DFT results

The (332) surface of Zr4CuAl [I422] was studied in r2SCAN meta-GGA, where its surface energy equals 1.83 J/m2. The (103) surface of Er4Cu5P7 [I-42m] was studied in r2SCAN meta-GGA (remark: perhaps lowered by a distortion), where its surface energy equals 1.14 J/m2. The (0001) facet of Rh2GaGe2 [#164] was studied in r2SCAN meta-GGA, where its surface energy equals 0.98 J/m2. The (210) facet of Sc5Rh2Ga4 [#55] was studied in r2SCAN meta-GGA, where its surface energy equals 1.56 J/m2. The (140) surface of orthorhombic CaZrO3 [Pnma] was studied in r2SCAN+rVV10, where its surface energy equals 1.64 J/m2. The (10-10) facet of Zn3Al2S6 [#146] was studied in r2SCAN meta-GGA, where its surface energy equals 0.65 J/m2. Within r2SCAN+rVV10, the (010) facet of Ag2HgSnTeS3 [#8] is found to have a surface energy of 0.46 J/m2. Within r2SCAN meta-GGA, the (10-17) facet of Hf2V3Co [#166] (treated as non-magnetic) is found to have a surface energy of 2.84 J/m2.